Computed values

Ca2ZnIn2 (space group C2/m); SG4; ΔH_f: -0.38 eV/atom
cubic Hf7AlN2 (space group Fm-3m, #225); BEEF-vdW; ΔH_f: -0.73 eV/atom
monoclinic Pt2Ru2GeSi3 (space group Pm, #6); DFT (PBEsol); ΔH_f: -0.64 eV/atom
trigonal Ru2CoCu5 (space group P3m1, #156); PET-OMat-S (machine-learned potential); ΔH_f: 0.16 eV/atom